DFT results

compound; symmetry; case; method; ε(2+/0) − Ev [eV]; ε(0/2−) − Ev [eV]
beta-Si3N4; P63/m; Si on N's site next to Si on N's site; PBE0; 1.58; 5.36